Simulation summary

PtCrZr2 (space group Cmmm, orthorhombic) was studied in MS1, where its density of electronic states g(E) within roughly 0.4 eV on either side of the Fermi level equals 0.728 states/eV per atom, its spin polarization near the Fermi level equals -44.37 % and its largest atomic spin magnetic moment equals 1.062 Bohr magnetons.

Mo2Ru (space group Fd-3m) was studied in WC, where its density of electronic states g(E) within roughly 0.4 eV on either side of the Fermi level equals 0.743 states/eV per atom.